First-principles data

- rhombohedral HgZn3S2Te2 in R3m, No. 160: r²SCAN+SOC (remark: doubtful: it includes the strain energy of another functional's geometry) E_f -0.57 eV atom⁻¹
- In3AuP4 in I-42m: DFT (PBEsol) (remark: doubtful: the cell is unstable against strain in DFT) elastic constant C11 64.31 GPa, elastic constant C12 80.26 GPa, elastic constant C13 64.67 GPa, elastic constant C33 95.27 GPa, elastic constant C44 23.06 GPa
- trigonal BaInGeH in P3m1, No. 156: SevenNet-0 (machine-learned potential) elastic constant C44 12.34 GPa, isotropic Poisson ratio (VRH) 0.321, polycrystalline longitudinal elastic wave velocity vl 2.858 km s⁻¹, polycrystalline transverse sound velocity 1.468 km s⁻¹, θD^el 167.2 K
- MgAl2O4 in Cmcm: DFT (r2SCAN) computed smallest direct gap 6.165 eV